HfZrSnS$_6$ [R3]
functional: rVV10
remark: doubtful: the gap is so narrow that the bands may be inverted
hole conductivity effective mass (directional harmonic mean): 0.676 m₀

Na$_3$GaH$_6$ [Fm$\bar{3}$m]
functional: r2SCAN
volume: 11.5 A^3/atom